Formula; Symmetry; System; Theory; Nearest-neighbour distance dNN of Cd (neighbour: O), charge 0 [Å]; Cd displacement from the ideal lattice site, charge state 0 [Å]; Nearest-neighbour distance dNN of Cd (neighbour: O), charge -2 [Å]; Cd displacement from the ideal lattice site, charge state -2 [Å]
rhombohedral barium metatitanate; R3m, #160; Cd dopant on a Ti site; HSE06; 2.19; 0.17; 2.21; 0.13